DFT results

DFT-r2SCAN predicts that AlF6KMg [F-43m, no. 216] has a theoretical E_g of 8.5 eV.